Simulation summary

| crystal | symmetry | system | method | remark | result | measured |
|---|---|---|---|---|---|---|
| Ag8Cd15Al8SnS32 | I-4 | - | r2SCANh | - | magnetization M 0.00 μB/atom | - |
| ScTi2N2 | P-3m1 | - | r2SCAN meta-GGA | - | magnetization M 0.00 μB/atom | - |
| SrGaSn(10-14) surface | P63/mmc | - | r2SCAN meta-GGA | on (10−14), O next to Sr, H to Ga | energy of dissociatively adsorbed H2O with adjacent fragments, using the r²SCAN functional -1.21 eV | - |
| Ba2Ta6O15(TeO3)2 | C2/m | - | r2SCAN meta-GGA | - | heat of formation -2.83 eV atom⁻¹ | - |
| Cu9Al27As18Se17S(100) surface | Pmm2 | - | r2SCAN meta-GGA | may be polar | surface energy γ 0.73 J m⁻² | - |
| Cr4Al | I4/m | (310) surface | r2SCAN meta-GGA | - | surface energy γ 2.55 J m⁻² | - |
| silicon (Si) | - | bands: hse06, direction: fastest, kelvin: 300, field: 100, length: 50 | ensemble Monte Carlo (on r2SCAN's valleys corrected by HSE06) | - | electron peak velocity v_peak 1.07 10⁷ cm/s; field required for 90% of maximum electron velocity 23 kV/cm; relative decrease in electron velocity between the peak-velocity field and twice that field 5 %; v_drift (electrons, F = 100 kV/cm) 1.04 10⁷ cm/s; average electron energy at 100 kV/cm 0.440 eV; mean electron velocity over the first 50 nm of travel (E = 100 kV/cm) 1.74 10⁷ cm/s | - |
| CaCuPb3 | Cmmm | - | r2SCAN meta-GGA | - | computed E_gap 0.00 eV | - |
| LaPd4Sb2 | P42/mnm | - | r2SCAN meta-GGA | - | bulk modulus B 120 GPa | - |
| CrB-type niobium monoboride(111) surface | - | - | r2SCAN+rVV10 | - | work function 4.25 eV | NbB (Cmcm): work function 3.61 eV (298 K) |
| Zr4MnCu | I422 | - | r2SCAN meta-GGA | - | atomic volume 19.6 Å^3/atom | - |
| Fe6CoGe(11-20) surface | R-3m | slab: large | the study of adsorption in BEEF-vdW (on RPBE's structures) | - | BEEF-vdW ensemble uncertainty in the O adsorption energy 0.20 eV | - |
| titanium(IV) carbonate (Ti(CO3)2) | Pa-3 | - | r2SCAN meta-GGA | - | shear modulus G 15 GPa; elastic modulus 41 GPa | - |
| GeAs4Te7(0001) surface | P-3m1 | - | HSE06, as a correction to r2SCAN+rVV10 | - | HSE06 ionization potential of the most stable surface 4.69 eV; E_vac − EC (HSE06) 4.29 eV | - |
| lithium nickel borate (LiNiBO3) | C2/c | - | r2SCAN+U | - | maximum local magnetic moment 1.68 μ_B; magnetisation μ0M 0.00 T; energy of the lowest non-ferromagnetic order relative to the ferromagnetic state -2 meV per magnetic atom | - |
| TmRu3B2 | P6/mmm | - | r2SCAN meta-GGA | - | mass density 10.61 g/cm3; energy relative to competing phases 28 meV per atom; N(EF) 0.59 per eV per atom | - |